Computed values

Compound & System & Theory & Remark & E$_{seg}$ vs. substitutional solute in bulk TaN (E$_{seg}$ < 0: segregation favored) [eV] \\
\hline
O-for-N substitution at the (10-11) twin interface in WC-type TaN & substituting on the most compressed N site, one solute atom per 0.90 nm² & r2SCAN & not checked against measurements & -0.13 \\